Calculated properties

When a neutral P vacancy in chalcopyrite ZnGeP2 (space group I-42d) (32-atom cell) is calculated with DFT (r2SCAN), the net spin moment of the cell is 0.920 μB and the largest spin moment on one atom is 0.121 μB.
We ran PBE+D3(BJ) on Al2AsPO8 (space group P222, orthorhombic) and found that its lattice constant a is 4.802 Å, its lattice constant b is 5.052 Å and its lattice constant c is 7.239 Å.